{"compound": "tetragonal intermetallic Hf12ZrAl3", "space_group": "P4/mmm", "system": "neutral C interstitial (C_i), 32-atom simulation cell, with respect to the elemental phases", "method": "MACE-MPA-0 (machine-learned potential)", "formation energy [eV]": -0.99}
{"compound": "tetragonal lanthanum yttrium phosphide LaYP2", "space_group": "P4/mmm", "system": "neutral P monovacancy (VP) (next to 2 La and 4 Y), 32-atom simulation cell, with respect to the elemental phases", "method": "hybrid DFT (HSE06)", "remark": "doubtful: it includes the strain energy of another functional's geometry", "formation energy [eV]": 3.25}
{"compound": "orthorhombic scandium titanium nitride Sc3TiN4", "space_group": "Cmmm", "system": "neutral interstitial N (N_i), 32-atom simulation cell, with respect to the elemental phases", "method": "DFT (r2SCAN)", "formation energy [eV]": 3.43}
{"compound": "orthorhombic tantalum niobium phosphide Ta3NbP4", "space_group": "Imm2", "system": "neutral Nb monovacancy (VNb), 32-atom simulation cell, with respect to the elemental phases", "method": "hybrid DFT (HSE06)", "remark": "doubtful: it includes the strain energy of another functional's geometry", "formation energy [eV]": 5.39}